- LiZrPtGa (space group F-43m): r2SCAN+rVV10 (remark: doubtful) directional harmonic mean hole mass ⟨1/mh*⟩⁻¹ 0.720 m_e
- CuCr5Se8 (space group I-4m2), V_Se[0] center (next to 3 Cr and 1 Cu), 28-atom supercell: HSE06 hybrid DFT DOS within ~0.4 eV of EF 0.098 states/eV per atom, spin polarisation of the electronic states near the Fermi level 99.12 %, net spin magnetic moment per cell 32 μB, maximum local spin moment 3.503 μB
- Sc2Te, (100) slab, approximately 8 Å thick, with Al on the outermost Sc sites: HSE06 hybrid DFT calculated E_gap 0.00 eV
- Sc3Ir6Al2Ga19 (space group P1), well-separated dopants: PET-OMAD-S (machine-learned potential) (remark: doubtful: the cells may differ in a second way, such as a distortion that only some of them made, so their differences needn't come from the stated change) pair binding energy (negative = bound) -0.289 eV